Calculated properties

MgAgI$_{3}$ (R$\bar{3}$); DFT (PBEsol); static dielectric constant ε$_{0}$ 7
YAlIn2N4 (P-42m); DFT (r2SCAN); static dielectric constant ε$_{0}$ 11
TiSiO4 (Cmmm); r2SCAN+D3(BJ); static dielectric constant ε$_{0}$ 56; vs observed: Ti0.5Si0.5O2 (alloy): static permittivity 23 (sol-gel film calcined at 600 C, 0.5 kHz to 13 MHz, approximate)
ScBi$_{2}$SbS$_{6}$ (P1), +2.4% uniaxial strain along [001]; DFT (PBEsol); static dielectric constant ε$_{0}$ 34
TaBiO$_{5}$ (C2/c); DFT (r2SCAN); static dielectric constant ε$_{0}$ 9
CdPb$_{5}$Se$_{6}$ (C2/m); DFT (PBEsol) (remark: doubtful); static dielectric constant ε$_{0}$ 107
RaPdO$_{3}$ (P6$_{3}$mc); DFT (r2SCAN); static dielectric constant ε$_{0}$ 15
hexagonal perovskite Ba$_{5}$Ta$_{4}$O$_{15}$; DFT (PBEsol); static dielectric constant ε$_{0}$ 40; vs observed: static permittivity 30 (ceramic, microwave frequency)